According to vdW-DF-cx, monoclinic La2H4BrCl (space group No. 10) (remark: doubtful: it includes the strain energy of another functional's geometry) has an energy of mixing from LaH2Br and LaH2Cl in the R-3m structure of 0.843 meV/atom.